Simulation summary

When TiBaLi2O4 in No. 121 ([001] axis strained uniaxially by +0.75%) is calculated with DFT (PBEsol), the atomic volume is 13.1 Å³/atom.

We ran mBEEF on Zn4RhSc in No. 216 and found that its computed electronic band gap is 0.46 eV.

When HfBa2S4 in No. 139 ((001) biaxial strain, ε∥ = -2.25%, ε⊥ = 0) is calculated with DFT (r2SCAN), the mean NN distance is 2.647 Å, the shortest Ba nearest-neighbour distance is 3.066 Å and the longest Ba bond length in the first coordination shell is 3.433 Å.

When ZrScN in No. 187 (biaxial ε∥ = +0.75%, (11-20) plane) is calculated with DFT (r2SCAN), the ε⊥ (normal to the (11-20) plane) is -0.308 %.